Crystal & Case & Theory & Remark & Initial-state Ga 1s core-level shift (CLS) from the mean Ga binding energy in the defect-free film [eV] & Defect-induced initial-state shift in the Ga 1s binding energy of the same atom [eV] \\
\hline
low-density amorphous structure of InGaZnO₄ at 4.75 grams per cubic centimetre & Ga atom (bonded to 4 O; 3.12 Å from the defect) at an O vacancy (charge 0; the missing O was bonded to 1 In and 2 Zn; nearest metals In at 2.0 Å, Zn at 2.2 Å, Zn at 2.6 Å, Ga at 3.1 Å and Ga at 3.3 Å) & r2SCAN & not checked against measurements; a learned potential made the glass; includes a lasting rearrangement of the glass; with the core hole its sign may differ & -0.05 & 0.21 \\
amorphous-phase Ga₂O₃ & Ga atom (with a share of the trapped electrons; neighbours O at 1.85, 1.90 and 1.90 Å; nearest metal Ga at 2.58 Å; 1.67 Å from the defect) at an O vacancy (charge 0; the missing O was bonded to 3 Ga; nearest metals Ga at 1.5 Å, Ga at 1.7 Å, Ga at 2.2 Å, Ga at 3.3 Å and Ga at 3.5 Å) & r2SCAN & not checked against measurements; a learned potential made the glass; with the core hole its sign may differ & 0.27 & 0.16 \\